Relaxed structures from a DFT study of the As vacancy at the Ga core of the Frank partial of vacancy type in GaAs (F-43m)

They can include metastable forms and reference structures, such as a clean host or a free molecule. Learned potentials proposed many of the starting structures, and made any amorphous part.

The defect in the dipole's cell (As307Ga308, net moment 1 μB), relaxed in r2SCAN:
615
Lattice="21.3215 -21.2769 -1.8854 20.0624 21.2769 1.9412 0 0 16.0337" pbc="T T T"
Ga 29.192 -1.69 -0.063
Ga 26.277 -11.054 0.029
As 26.269 -8.594 0.037
Ga 28.502 -7.603 -0.001
As 33.05 -7.427 0.027
Ga 7.864 -6.643 0.044
Ga 35.266 -6.25 0.05
As 28.493 -5.161 0.047
As 7.916 -4.173 0.032
Ga 30.495 -3.744 -0.015
As 35.269 -3.728 0.049
Ga 10.28 -3.617 -0.032
Ga 3.351 -2.961 0.03
As 24.286 -2.098 0.024
As 3.495 -0.475 0.042
As 37.701 -0.357 0.047
As 19.099 -18.348 0.09
Ga 21.485 -17.586 0.093
As 21.574 -15.124 0.072
Ga 23.931 -14.347 0.06
Ga 16.935 -14.108 0.077
As 23.957 -11.884 0.05
As 16.993 -11.64 0.071
Ga 19.338 -10.951 0.067
Ga 12.426 -10.405 0.077
As 19.374 -8.498 0.064
As 12.445 -7.949 0.089
Ga 21.695 -7.752 0.06
Ga 14.813 -7.388 0.059
As 21.712 -5.304 0.059
As 14.852 -4.955 0.06
Ga 24.005 -4.513 0.075
Ga 17.197 -4.323 0.065
Ga 37.631 -2.852 0.054
As 17.274 -1.905 0.084
Ga 19.599 -1.177 0.059
Ga 12.711 -0.592 0.095
Ga 14.959 2.12 0.217
As 12.604 1.74 0.873
Ga 9.466 7.575 1.782
As 7.356 6.183 1.937
As 14.089 7.664 1.923
As 9.525 10.039 1.87
As 16.304 11.027 1.949
Ga 11.673 11.356 1.91
Ga 27.454 -14.295 2.034
As 27.467 -11.791 2.039
Ga 29.673 -10.612 2.004
As 29.742 -8.138 2.019
Ga 25.137 -7.776 2.05
Ga 31.859 -6.731 2.022
As 31.833 -4.201 2.001
As 4.503 -3.838 2.033
Ga 6.893 -3.17 2.034
Ga 34.037 -2.911 2.038
As 20.743 -2.019 2.044
Ga 23.071 -1.257 2.014
As 7.174 -0.655 2.023
As 34.053 -0.301 2.036
Ga 4.812 0.313 2.021
Ga 38.945 0.45 2.049
Ga 31.832 0.965 2.001
As 23.006 1.168 2.037
Ga 25.323 1.911 2.004
As 4.966 2.815 2.01
As 32.142 3.454 2.014
Ga 7.373 3.603 2.018
Ga 34.525 4.018 2.021
As 25.311 4.328 2.013
As 18.541 4.522 2.042
Ga 27.649 4.92 2.02
Ga 20.832 5.296 2.021
As 34.642 6.509 2.012
As 27.723 7.354 2.006
As 20.847 7.736 1.991
Ga 30.101 7.857 2.006
Ga 23.162 8.472 1.994
Ga 16.338 8.585 1.962
As 30.122 10.316 1.999
As 23.187 10.917 1.982
Ga 25.526 11.599 1.99
Ga 18.612 11.863 1.964
As 25.561 14.048 1.979
As 18.633 14.319 1.955
Ga 20.975 15.099 1.966
As 21.042 17.559 1.958
As 22.674 -18.412 2.102
Ga 17.929 -17.496 2.093
As 25.112 -15.153 2.067
As 18.054 -15.017 2.08
Ga 20.414 -14.284 2.078
As 20.47 -11.82 2.069
As 13.541 -11.341 2.071
Ga 22.805 -11.053 2.058
Ga 15.892 -10.719 2.074
As 22.831 -8.595 2.058
As 15.918 -8.267 2.075
As 8.958 -7.57 2.055
Ga 18.264 -7.621 2.069
Ga 11.307 -6.964 2.064
As 25.145 -5.328 2.057
As 18.295 -5.184 2.072
As 11.326 -4.479 2.069
Ga 20.607 -4.451 2.062
Ga 27.387 -4.37 2.083
Ga 13.735 -4.112 2.066
As 13.72 -1.716 2.073
Ga 16.101 -1.073 2.075
As 16.263 1.32 2.092
Ga 18.532 2.091 2.058
Ga 13.993 5.268 2.126
As 27.755 -1.957 2.184
As 11.568 4.751 2.535
As 12.75 1.503 3.388
As 10.845 6.891 3.659
Ga 12.892 8.289 3.904
As 12.883 10.725 3.918
As 15.14 14.254 3.941
As 17.499 17.596 3.946
As 19.965 20.872 3.948
Ga 26.267 -11.051 4.046
As 26.275 -8.593 4.05
As 12.445 -7.939 4.045
Ga 28.505 -7.595 4.033
As 33.054 -7.439 4.02
As 35.269 -3.728 4.037
Ga 3.351 -2.964 4.029
Ga 29.506 -1.707 4.028
Ga 19.585 -1.169 4.038
As 3.499 -0.48 4.001
Ga 1.158 0.391 3.996
As 30.546 0.467 4.045
Ga 35.353 0.514 4.031
Ga 21.873 2.009 4.043
Ga 15.048 2.116 4.029
As 8.555 2.612 4.046
As 35.61 3.044 4.03
Ga 3.744 3.646 3.996
As 28.735 4.096 4.04
As 21.921 4.444 4.032
Ga 31.12 4.464 4.033
Ga 24.23 5.176 4.031
Ga 17.436 5.345 4.046
As 31.206 6.926 4.016
Ga 33.568 7.474 4.019
As 24.274 7.609 3.997
As 17.438 7.779 3.987
Ga 26.612 8.268 3.989
Ga 19.737 8.58 3.998
As 26.641 10.703 3.988
As 19.746 11.03 3.976
Ga 29.015 11.245 4
Ga 15.128 11.777 3.951
Ga 22.074 11.789 3.984
As 22.117 14.247 3.974
Ga 24.471 14.964 3.984
Ga 17.462 15.128 3.955
Ga 19.868 18.395 3.957
As 19.099 -18.348 4.102
Ga 21.486 -17.589 4.107
As 21.573 -15.126 4.085
Ga 23.929 -14.35 4.075
Ga 16.936 -14.112 4.083
As 23.953 -11.885 4.064
As 16.993 -11.646 4.075
Ga 19.338 -10.955 4.073
Ga 12.432 -10.396 4.06
As 19.372 -8.505 4.071
Ga 21.692 -7.761 4.063
Ga 14.809 -7.37 4.084
Ga 7.857 -6.64 4.059
Ga 35.266 -6.251 4.052
As 21.704 -5.317 4.063
As 28.513 -5.204 4.053
As 14.838 -4.933 4.094
Ga 24.003 -4.55 4.059
Ga 17.188 -4.323 4.076
As 7.901 -4.165 4.063
Ga 30.567 -3.876 4.062
Ga 37.631 -2.851 4.057
As 24.092 -2.119 4.066
As 17.265 -1.904 4.059
Ga 26.343 -1.235 4.077
Ga 12.72 -0.785 4.135
As 37.704 -0.356 4.051
Ga 8.251 0.108 4.148
As 26.396 1.143 4.052
As 19.572 1.261 4.087
As 15.17 4.511 4.088
Ga 10.27 -3.642 4.176
Ga 11.028 3.096 4.252
As 10.361 -1.223 4.815
Ga 28.62 1.8 4.799
Ga 9.551 7.331 5.781
As 9.588 9.886 5.823
As 7.344 6.144 5.9
As 13.987 7.537 5.94
Ga 11.67 11.331 5.914
Ga 27.488 -14.319 6.048
As 27.483 -11.814 6.036
Ga 29.71 -10.679 5.957
As 29.77 -8.206 6.003
Ga 31.882 -6.797 6.038
Ga 27.407 -4.383 6.046
As 31.912 -4.272 6.045
As 4.468 -3.853 6.042
As 27.754 -1.957 6.045
As 34.132 -0.335 6.049
Ga 4.665 0.333 6.03
Ga 31.937 0.866 6.04
Ga 25.224 1.919 6.039
As 4.949 2.817 6
As 32.149 3.404 6.03
Ga 7.373 3.595 6.017
Ga 34.519 4.015 6.035
As 25.341 4.342 6.028
Ga 27.676 5.041 6.025
Ga 20.817 5.283 6.042
As 34.642 6.504 6.026
As 27.711 7.443 6.012
As 20.859 7.726 5.998
Ga 30.105 7.873 6.015
Ga 16.248 8.519 5.981
Ga 23.173 8.466 6.003
As 30.129 10.329 6.007
As 23.189 10.911 5.989
As 16.276 10.983 5.963
Ga 25.531 11.58 5.997
Ga 18.588 11.841 5.975
As 25.56 14.034 5.99
As 18.62 14.304 5.964
Ga 20.965 15.091 5.973
As 21.038 17.554 5.963
As 22.686 -18.411 6.115
Ga 17.927 -17.495 6.103
As 25.13 -15.155 6.075
As 18.052 -15.015 6.09
Ga 20.411 -14.283 6.086
As 20.469 -11.819 6.078
As 13.53 -11.321 6.078
Ga 22.802 -11.05 6.067
Ga 15.889 -10.734 6.079
As 22.832 -8.592 6.065
As 15.917 -8.288 6.077
Ga 25.139 -7.77 6.052
As 8.971 -7.577 6.061
Ga 18.259 -7.63 6.075
Ga 11.356 -7.092 6.077
As 25.151 -5.322 6.054
As 18.285 -5.195 6.077
As 11.412 -4.664 6.084
Ga 20.597 -4.463 6.066
Ga 13.747 -4.009 6.101
Ga 6.836 -3.171 6.064
Ga 34.087 -2.938 6.054
As 20.651 -2.03 6.068
As 13.873 -1.565 6.142
Ga 22.953 -1.26 6.055
Ga 16.227 -1.031 6.088
As 6.926 -0.64 6.084
Ga 38.953 0.448 6.059
As 22.947 1.165 6.051
As 16.065 1.372 6.135
Ga 18.401 2.104 6.08
As 18.514 4.531 6.07
Ga 13.896 5.085 6.074
As 12.107 3.441 6.386
As 10.391 -1.186 7.342
Ga 28.62 1.802 7.274
As 10.696 6.878 7.843
Ga 12.819 8.221 7.935
As 12.854 10.69 7.935
Ga 26.279 -11.051 8.044
As 26.284 -8.595 8.046
Ga 28.529 -7.627 8.018
As 28.527 -5.225 8.024
Ga 23.999 -4.548 8.049
As 7.916 -4.172 8.049
Ga 30.569 -3.879 8.03
Ga 10.28 -3.617 7.985
Ga 3.35 -2.961 8.047
As 24.091 -2.117 8.043
Ga 26.342 -1.231 8.011
Ga 8.337 0.204 7.963
Ga 1.156 0.393 8.035
As 30.545 0.468 8.033
As 26.397 1.148 8.028
As 8.585 2.822 8.046
As 35.609 3.041 8.041
Ga 3.764 3.646 8.005
As 28.734 4.102 8.015
As 21.928 4.442 8.044
Ga 31.121 4.466 8.023
Ga 24.234 5.176 8.027
As 31.205 6.927 8.02
Ga 33.564 7.488 8.025
As 24.272 7.609 8.017
As 17.446 7.779 7.981
Ga 26.611 8.265 8.031
Ga 19.743 8.577 7.992
As 26.637 10.7 8.011
As 19.746 11.026 7.98
Ga 29.009 11.243 8.01
Ga 15.101 11.766 7.957
Ga 22.073 11.784 7.989
As 22.108 14.241 7.98
As 15.126 14.251 7.951
Ga 24.458 14.953 7.987
Ga 17.454 15.127 7.963
As 17.493 17.599 7.955
Ga 19.871 18.398 7.965
As 19.989 20.875 7.956
As 19.099 -18.347 8.109
Ga 21.485 -17.586 8.111
As 21.575 -15.123 8.089
Ga 23.932 -14.346 8.076
Ga 16.935 -14.109 8.094
As 23.961 -11.883 8.066
As 16.992 -11.642 8.087
Ga 19.336 -10.954 8.081
Ga 12.425 -10.406 8.095
As 19.37 -8.504 8.078
As 12.443 -7.949 8.107
Ga 21.69 -7.759 8.066
Ga 14.811 -7.389 8.076
As 33.048 -7.427 8.07
Ga 7.864 -6.643 8.06
Ga 35.265 -6.25 8.072
As 21.701 -5.316 8.068
As 14.848 -4.957 8.079
Ga 17.192 -4.325 8.085
As 35.269 -3.728 8.079
Ga 37.632 -2.852 8.077
As 17.266 -1.907 8.115
Ga 29.51 -1.709 8.052
Ga 19.587 -1.175 8.104
Ga 12.716 -0.593 8.113
As 3.494 -0.475 8.059
As 37.705 -0.357 8.068
Ga 35.354 0.512 8.067
As 19.578 1.255 8.059
Ga 21.877 2.007 8.062
As 15.112 4.526 8.117
Ga 17.392 5.347 8.08
Ga 14.962 2.12 8.235
Ga 10.725 4.365 8.159
As 12.606 1.739 8.888
Ga 9.464 7.575 9.809
As 27.758 -1.958 9.894
As 14.085 7.669 9.938
As 9.522 10.037 9.902
Ga 11.67 11.352 9.939
Ga 29.672 -10.612 10.042
Ga 25.137 -7.776 10.046
As 25.145 -5.328 10.044
Ga 27.387 -4.371 9.987
As 4.503 -3.838 10.049
As 7.174 -0.655 10.04
Ga 4.812 0.313 10.038
As 4.966 2.815 10.027
As 32.143 3.454 10.045
Ga 7.373 3.603 10.035
Ga 34.525 4.018 10.043
As 25.311 4.329 10.048
Ga 27.648 4.92 10.036
Ga 20.832 5.296 10.047
As 7.355 6.181 9.956
As 34.641 6.508 10.031
As 27.723 7.355 10.02
As 20.847 7.736 10.01
Ga 30.101 7.857 10.026
Ga 23.162 8.472 10.015
Ga 16.336 8.587 9.978
As 30.121 10.316 10.016
As 23.187 10.917 9.999
As 16.3 11.029 9.965
Ga 25.527 11.599 10.004
Ga 18.609 11.864 9.98
As 25.561 14.048 9.994
As 18.63 14.32 9.971
Ga 20.973 15.099 9.982
As 21.04 17.56 9.975
As 22.675 -18.412 10.119
Ga 17.927 -17.497 10.112
As 25.112 -15.153 10.084
As 18.053 -15.018 10.098
Ga 20.414 -14.284 10.095
Ga 27.453 -14.296 10.052
As 20.47 -11.82 10.084
As 27.467 -11.792 10.057
As 13.543 -11.338 10.088
Ga 22.805 -11.053 10.072
Ga 15.893 -10.717 10.09
As 22.831 -8.595 10.066
As 15.919 -8.266 10.091
As 29.742 -8.138 10.059
As 8.958 -7.569 10.072
Ga 18.265 -7.621 10.083
Ga 11.307 -6.963 10.081
Ga 31.86 -6.732 10.075
As 18.295 -5.184 10.088
As 11.327 -4.478 10.087
Ga 20.608 -4.451 10.075
As 31.834 -4.204 10.094
Ga 13.736 -4.112 10.085
Ga 6.894 -3.169 10.05
Ga 34.037 -2.912 10.073
As 20.744 -2.018 10.097
As 13.721 -1.716 10.095
Ga 23.072 -1.257 10.099
Ga 16.102 -1.073 10.105
As 34.053 -0.301 10.062
Ga 38.945 0.45 10.071
Ga 31.833 0.966 10.076
As 23.006 1.168 10.068
As 16.264 1.32 10.112
Ga 25.322 1.913 10.075
Ga 18.533 2.092 10.084
As 18.541 4.522 10.062
Ga 13.992 5.272 10.141
As 11.567 4.752 10.552
As 12.749 1.502 11.403
As 10.845 6.89 11.681
Ga 12.891 8.289 11.924
As 12.883 10.725 11.945
As 28.481 -5.137 12.031
Ga 24.009 -4.515 12.033
Ga 3.352 -2.964 12.046
As 3.5 -0.48 12.018
Ga 1.159 0.391 12.013
Ga 15.046 2.118 12.046
Ga 3.744 3.646 12.013
As 31.208 6.931 12.036
Ga 33.569 7.477 12.037
As 24.274 7.61 12.018
As 17.437 7.781 12.003
Ga 26.612 8.271 12.004
Ga 19.736 8.582 12.014
As 26.641 10.706 12.003
As 19.746 11.031 11.991
Ga 29.015 11.247 12.017
Ga 15.127 11.777 11.97
Ga 22.074 11.791 12
As 22.117 14.249 11.989
As 15.139 14.254 11.962
Ga 24.471 14.964 12
Ga 17.461 15.128 11.974
As 17.498 17.596 11.968
Ga 19.868 18.395 11.975
As 19.965 20.872 11.967
As 19.1 -18.349 12.119
Ga 21.487 -17.59 12.124
As 21.572 -15.126 12.102
Ga 23.928 -14.351 12.091
Ga 16.932 -14.114 12.099
As 23.95 -11.886 12.079
As 16.993 -11.646 12.092
Ga 26.264 -11.054 12.061
Ga 19.338 -10.953 12.088
Ga 12.434 -10.392 12.077
As 26.261 -8.591 12.059
As 19.375 -8.5 12.085
As 12.448 -7.936 12.062
Ga 21.697 -7.753 12.069
Ga 28.478 -7.569 12.053
Ga 14.812 -7.368 12.102
As 33.055 -7.44 12.064
Ga 7.857 -6.639 12.076
Ga 35.267 -6.252 12.076
As 21.715 -5.305 12.072
As 14.843 -4.93 12.112
Ga 17.194 -4.32 12.095
As 7.901 -4.165 12.08
Ga 30.495 -3.737 12.105
As 35.269 -3.729 12.067
Ga 37.63 -2.851 12.08
As 24.288 -2.1 12.085
As 17.276 -1.902 12.089
Ga 29.194 -1.686 12.142
Ga 19.6 -1.172 12.084
As 37.7 -0.356 12.072
As 30.47 0.427 12.056
Ga 35.346 0.511 12.059
As 26.418 1.073 12.083
As 19.576 1.26 12.111
Ga 21.878 2.005 12.074
As 8.553 2.612 12.062
As 35.608 3.041 12.051
As 28.735 4.123 12.058
As 21.923 4.442 12.056
As 15.169 4.513 12.103
Ga 31.121 4.47 12.06
Ga 24.233 5.176 12.062
Ga 17.434 5.347 12.063
Ga 10.27 -3.642 12.193
Ga 12.716 -0.785 12.152
Ga 8.249 0.108 12.165
Ga 26.669 -1.333 12.266
Ga 11.027 3.094 12.266
As 10.358 -1.222 12.832
Ga 28.611 1.836 12.812
Ga 9.552 7.332 13.806
As 7.344 6.145 13.918
As 9.59 9.889 13.854
Ga 11.673 11.333 13.943
Ga 29.701 -10.653 13.974
As 29.756 -8.162 14.021
Ga 4.665 0.334 14.047
As 4.949 2.817 14.016
As 32.134 3.38 14.047
Ga 7.373 3.596 14.035
As 25.353 4.321 14.045
Ga 27.674 5.06 14.042
As 34.638 6.499 14.043
As 13.99 7.534 13.957
As 27.709 7.457 14.029
As 20.859 7.729 14.015
Ga 30.105 7.88 14.032
Ga 16.249 8.519 13.997
Ga 23.172 8.471 14.02
As 30.131 10.335 14.024
As 23.188 10.915 14.006
As 16.279 10.982 13.979
Ga 25.532 11.58 14.013
Ga 18.59 11.841 13.992
As 25.56 14.035 14.007
As 18.623 14.304 13.981
Ga 20.967 15.092 13.989
As 21.04 17.555 13.98
As 22.687 -18.411 14.131
Ga 17.924 -17.498 14.118
As 25.13 -15.153 14.092
As 18.047 -15.018 14.107
Ga 20.406 -14.289 14.103
Ga 27.487 -14.316 14.064
As 20.459 -11.826 14.094
As 27.48 -11.806 14.053
As 13.534 -11.316 14.094
Ga 22.791 -11.067 14.084
Ga 15.893 -10.729 14.096
As 22.801 -8.611 14.081
As 15.924 -8.283 14.093
Ga 25.107 -7.829 14.069
As 8.972 -7.575 14.078
Ga 18.268 -7.624 14.092
Ga 11.357 -7.091 14.094
Ga 31.87 -6.735 14.055
As 25.033 -5.372 14.071
As 18.301 -5.188 14.094
As 11.412 -4.663 14.101
Ga 27.313 -4.682 14.062
Ga 20.615 -4.453 14.082
As 31.866 -4.223 14.062
Ga 13.748 -4.008 14.118
As 4.468 -3.854 14.059
Ga 6.836 -3.171 14.081
Ga 34.066 -2.926 14.071
As 20.737 -2.024 14.085
Ga 23.078 -1.283 14.072
Ga 16.22 -1.03 14.105
As 6.925 -0.64 14.101
As 34.1 -0.331 14.066
Ga 38.953 0.447 14.076
Ga 31.861 0.826 14.056
As 22.969 1.148 14.068
Ga 25.252 1.887 14.055
Ga 18.399 2.107 14.097
Ga 34.503 4.005 14.051
As 18.512 4.534 14.086
Ga 13.896 5.083 14.09
Ga 20.815 5.285 14.058
As 13.867 -1.564 14.159
As 16.063 1.373 14.151
As 12.108 3.438 14.399
Ga 28.613 1.838 15.292
As 10.388 -1.187 15.359
Ga 26.664 -1.33 15.858
As 10.702 6.867 15.86
Ga 8.336 0.204 15.98
As 26.42 1.076 16.028
Ga 3.765 3.646 16.022
As 28.735 4.128 16.03
Ga 31.122 4.471 16.03
Ga 24.237 5.175 16.029
As 31.209 6.933 16.033
Ga 33.566 7.493 16.04
As 24.272 7.609 16.029
As 17.447 7.779 15.998
Ga 12.824 8.214 15.953
Ga 19.743 8.579 16.008
As 12.864 10.68 15.952
As 26.637 10.702 16.03
As 19.748 11.027 15.997
Ga 29.009 11.244 16.027
Ga 15.107 11.763 15.974
Ga 22.073 11.786 16.007
As 15.134 14.248 15.969
As 22.109 14.242 15.997
Ga 24.459 14.953 16.005
Ga 17.458 15.126 15.981
As 17.498 17.597 15.973
Ga 19.874 18.398 15.982
As 19.99 20.876 15.973
Ga 1.158 0.393 16.052
As 30.468 0.425 16.053
Ga 35.346 0.509 16.073
As 19.581 1.254 16.068
Ga 21.882 2.003 16.065
As 8.585 2.82 16.062
As 35.607 3.037 16.054
As 21.931 4.439 16.054
As 15.111 4.526 16.134
Ga 17.39 5.349 16.095
Ga 26.61 8.268 16.051
Ga 10.728 4.356 16.176
